| crystal | system | theory | remark | result |
|---|---|---|---|---|
| interstitial O<sub>2</sub> in an amorphous In–Ga–Zn oxide with atomic ratio In:Ga:Zn = 4:2:3 | at a site beside a void where it rests at charge 0 as a triplet O2 molecule, with O bonded to In at 2.51 Å, In at 2.64 Å, and O bonded to no metal, Fermi level at the conduction band minimum, against O2 gas | HISS | a learned potential made the glass; not checked against measurements, and a related check on crystals missed; without dispersion; one site in one model | energy required to form the defect in charge state 0 1.95 eV; energy required to form the defect in charge state -1 0.69 eV; energy required to form the defect in charge state -2 0.13 eV |
| IrCl2 on the silicon-terminated IrSi(011) surface, Miller index referred to axes b < a < c | - | rev-vdW-DF2 | this method missed its lab check | energy of formation from Ir(s), HCl(g) and H<sub>2</sub>(g) -1.04 eV |
| SiN(C(CH3)(NCH3))(CH3) adsorbed on Ir(111) | - | r2SCAN+rVV10//rev-vdW-DF2 | the same calculation in rev-vdW-DF2 missed its lab check | formation energy w.r.t. CH<sub>4</sub>(g) + NH<sub>3</sub>(g) + SiH<sub>4</sub>(g) + H<sub>2</sub>(g) 1.56 eV |
| CCCC on Si-terminated C54-TiSi<sub>2</sub>(111) | - | RPBE//rev-vdW-DF2 | the same calculation in rev-vdW-DF2 missed its lab check; the surface itself rearranges | formation energy ΔE<sub>f</sub> with respect to gaseous CH<sub>4</sub> and H<sub>2</sub> 8.28 eV |
| Ti(CH3)F3 adsorbed on Al-terminated Al3Ti(110) | - | RPBE//rev-vdW-DF2 | the same calculation in rev-vdW-DF2 missed its lab check | formation energy w.r.t. Ti(s) + CH<sub>4</sub>(g) + HF(g) + H<sub>2</sub>(g) -4.60 eV |
| cyclo[CCH(O)CH2CH2CCHCH2CH2] adsorbed on Ru(0001) | - | optB88-vdW//rev-vdW-DF2 | the same calculation in rev-vdW-DF2 missed its lab check | formation energy w.r.t. H<sub>2</sub>O(g) + CH<sub>4</sub>(g) + H<sub>2</sub>(g) 6.84 eV |
| O vacancy near the HfO<sub>2</sub>/SiO<sub>2</sub>/Si<sub>0.75</sub>Ge<sub>0.25</sub>(001) interface (Si<sub>0.75</sub>Ge<sub>0.25</sub> strained to Si) | 0.1 Å into the amorphous SiO2 from interface 1, the upper (001) face of Si0.75Ge0.25 against SiO2, at a site bonded to 2 Si, Fermi level at the VBM of Si0.75Ge0.25, against O2 molecules | HSE06 | one site in one model; not checked against measurements | formation energy of the 0 charge state 4.50 eV; formation energy of the -1 charge state 7.33 eV; formation energy of the -2 charge state 8.54 eV |
| Ta(N(CH3)2)5(NH) adsorbed on N-terminated ε-TaN(10-11) | - | optB88-vdW//rev-vdW-DF2 | the same calculation in rev-vdW-DF2 missed its lab check | formation energy w.r.t. Ta(s) + CH<sub>4</sub>(g) + NH<sub>3</sub>(g) + H<sub>2</sub>(g) 4.16 eV |
| Al(N(CH3)2)(dmap) adsorbed on Al/Ni-terminated NiAl(110) | dmap: 1-dimethylamino-2-propoxide | RPBE//rev-vdW-DF2 | the same calculation in rev-vdW-DF2 missed its lab check | formation energy referenced to solid Al and gas-phase CH<sub>4</sub>, H<sub>2</sub>O, NH<sub>3</sub> and H<sub>2</sub> 6.02 eV |
| SiH<sub>2</sub> on δ-Ni<sub>2</sub>Si(100), Ni-terminated, in the b < a < c axis setting | - | optB88-vdW//rev-vdW-DF2 | the same calculation in rev-vdW-DF2 missed its lab check | formation energy ΔE<sub>f</sub> with respect to gaseous SiH<sub>4</sub> and H<sub>2</sub> -1.03 eV |
| CH<sub>2</sub>/NiSi<sub>2</sub>(111) (Si-terminated) | - | optB88-vdW//rev-vdW-DF2 | the same calculation in rev-vdW-DF2 missed its lab check | formation energy ΔE<sub>f</sub> with respect to gaseous CH<sub>4</sub> and H<sub>2</sub> 1.05 eV |
| interstitial Cl in amorphous In-Ga-Zn oxide (In:Ga:Zn = 5:1:3) | at a site where it rests at charge -1 as a chloride ion, with Cl bonded to Zn at 2.54 Å, Zn at 2.54 Å, Zn at 2.62 Å, In at 2.93 Å, Fermi level at the conduction band minimum, against ½Cl2 | DD-PBE0 | a learned potential made the glass; not checked against measurements; one site in one model | energy required to form the defect in charge state -1 -1.16 eV |